Simulation summary

Calculations on the hexagonal C3 In3 Sc1 (11-20) surface (space group No. 187) (5.7 Å film) with r2SCAN (remark: doubtful: the gap is so narrow that the bands may be crossed or inverted) yield a calculated bandgap of 0.08 eV.